formula & space group & system & method & average surface energy [J/m^2] & average of the principal surface stresses (mean of both faces, tension positive) [N/m] \\
\hline
orthorhombic CdCu2S2SnTe2 & Fmm2, No. 42 & (111) surface, top layer a half-occupied layer of Cd, then S and, on the other side, top layer a half-occupied layer of Cd, then Te & r2SCAN+rVV10 & 0.50 & 0.6 \\